DFT results

Formula & Functional & Electronic DOS in a window of about ±0.2 eV centered on the Fermi energy [states/eV per atom] & Fermi velocity averaged over the Fermi surface [10⁵ m/s] \\
\hline
1T-PdSe2 & r²SCAN & 0.372 & 4.970 \\